First-principles data

1. bare Ru(0001) versus methylated amorphous SiO2 (a model of SiOCH), with 2.8 Si-CH3 and 1.4 OH per nm², initial uptake of tricarbonyl(trimethylenemethane)ruthenium after the inhibitor 3-hexyne (100 Pa; a layer with a one-molecule gap in each cell wherever it stays), precursor pressure at the surface 10 Pa: transition-state theory on r2SCAN+rVV10 (no better than guessing on published processes) (remark: this method missed its lab check on sticking probabilities; first steps on ideal surfaces, not a film's selectivity; one patch of a glass that a learned potential made; the slab may have a lower form; this approach missed its lab check on selectivity; uptake on Ru(0001) is rough; uptake on SiOCH may be too low) log10(R_Ru(0001)/R_SiOCH) for uptake at 150 °C -1.4